DFT results

According to HSE06 hybrid DFT, Zn4Sn3SiP8 (space group C2) (+2.4% biaxial strain in the (001) plane) has a longest distance from Sn to its first shell of neighbours of 2.569 Å and a strain normal to the (001) plane of -1.232 %.